Li₂CaGe in Fm3̄m, cubic, neutral Ge vacancy, 64-atom supercell, elemental reference states / r2SCAN / formation energy 4.52 eV
Ca₂Pd₂In₃, slab cut parallel to the (110) plane, film thickness ~8 Å, plane indexed on the ordered lattice, Sr replacing the outermost Ca atoms / BEEF-vdW / work function 2.98 eV
ScHfZr₂ in Pnma, orthorhombic, (001) slab, 19.2 Å slab / r2SCAN / mean distance to the nearest neighbour 3.112 Å / distance between the film's outermost nuclei 17.74 Å / shortest distance between two atoms 3.027 Å
ScTi₂Fe₃ in P4/mmm, tetragonal, (101) slab, 11.2 Å slab / optPBE-vdW (remark: doubtful) / work function 3.87 eV